At the RPBE//rev-vdW-DF2 level, the reaction Ir(Cp)* → Ir* + (Cp)* on Ir(111) precovered with 5.8 O per nm² (1.03 nm² cell) (remark: DFT didn't follow the whole path) shows an activation barrier from the adsorbed reactant of 3.18 eV, a reverse activation barrier from the separately adsorbed products of 2.15 eV and an energy of the transition state less that on the clean surface, both relative to the gas of 1.59 eV.
According to rev-vdW-DF2, PFO on Ru(0001) (remark: this method missed its lab check) has a formation energy (against H2O(g), PH3(g), HF(g) and H2(g)) of -2.65 eV.
According to r2SCAN on r2SCAN+rVV10 geometries, a free-standing HfO₂ slab (parent phase: monoclinic P21/c, orientation: (001), cation layers: 8) (bare) (remark: not checked against measurements) has a surface energy (mean of both faces) of 1.77 J/m², an energy relative to the bulk monoclinic (P21/c) phase of 364.7 meV per cation and a magnitude of the difference between its faces' vacuum levels of 0.01 eV.
According to ωB97X-D3(BJ), gaseous RuO4⁻ (doublet, anion of: ruthenium tetroxide) has a Ru-O distance (center to ligand) of 1.703 Å, a smallest O-Ru-O angle of 108 degrees and a largest O-Ru-O angle of 113 degrees.
At the r2SCAN+rVV10 level, the P21/c monoclinic phase of HfO₂ with Ce dopants occupying 12.5% of cation sites (stress-free, one quasi-random Hf28Ce4O64 cell) shows a mean Born effective charge of Ce of 5.47 e, a mean Born effective charge of Hf of 5.20 e and a mean Born effective charge of O of -2.62 e.
At the DD-r2SCAN level, an oxygen divacancy in bixbyite indium oxide in Ia-3, no. 206 (in its lowest form at each charge) (remark: the pair may not be bound; not checked against measurements) shows a lowest principal value of the elastic dipole (positive if it expands the crystal) (charge +4, Fermi level at the valence band top) of 7.0 eV, a middle principal value of the elastic dipole (positive if it expands the crystal) (charge +4, Fermi level at the valence band top) of 11.7 eV and a highest principal value of the elastic dipole (positive if it expands the crystal) (charge +4, Fermi level at the valence band top) of 15.5 eV.
According to r2SCAN, a C interstitial complexed with substitutional N in c-silicon (charge -1, C1 symmetry, local vibrational mode: the highest of 5) has a harmonic wavenumber of 848 cm-1, a harmonic wavenumber (64-site cell, one k-point) of 864 cm-1 and a harmonic wavenumber (¹⁵N in place of ¹⁴N at the defect's N) of 826 cm-1.
According to r2SCAN-D4//ωB97X-D3(BJ), Cl atom elimination from AlCl₂(AsH₃) upon gas-phase electron capture to leave the AlCl(AsH₃)⁻ anion (remark: not checked against measurements) has a thermochemical threshold energy at 0 K of 3.15 eV.